Calculated properties

- gas-phase reaction Si(NEtMe)(OMe)3 → Si(NEtMe)(OMe)2 + OMe: ωB97M(2)//PBE0-D3(BJ) (remark: not checked against measurements) bond-breaking enthalpy at 298 K 513.2 kJ/mol